Computed values

We ran PBEsol+U on TiZnO₃ (No. 155) (remark: doubtful: it includes the strain energy of another functional's geometry) and found that its configurational energy relative to the ordered R-3 structure containing 25% unlike pairs is 33.74 meV atom⁻¹.
We ran r2SCAN+rVV10 on NiGeO₃ (No. 148) (R-3-type order, 62% pairs of dissimilar atoms) (remark: not the ground state; doubtful: it includes the strain energy of another functional's geometry) and found that its configurational energy relative to the ordered R-3 structure containing 25% unlike pairs is 156.4 meV atom⁻¹.
When MgGeO₃ (No. 146) (R3-type order, 88% pairs of dissimilar atoms) is calculated with DFT (PBEsol), the configurational energy relative to the ordered R-3 structure containing 25% unlike pairs is 72.91 meV atom⁻¹.
We ran hybrid DFT (HSE06) on SnCdO₃ (No. 148) (R-3-type order, 62% pairs of dissimilar atoms) (remark: doubtful: it includes the strain energy of another functional's geometry) and found that its configurational energy relative to the ordered R-3 structure containing 25% unlike pairs is 147.2 meV atom⁻¹.
When TiNiO₃ (No. 155) (R32-type order, 75% pairs of dissimilar atoms) is calculated with rigid-ion Morse (force field), the configurational energy relative to the ordered R-3 structure containing 25% unlike pairs is 1.668 meV atom⁻¹.